MgO₄PbSn₂ (#107) by r2SCAN+D3(BJ) (remark: doubtful: it includes the strain energy of another functional's geometry) -> alloy formation enthalpy from the I4mm parent compounds Sn₃PbO₄ and Mg₃PbO₄ -1.641 meV atom⁻¹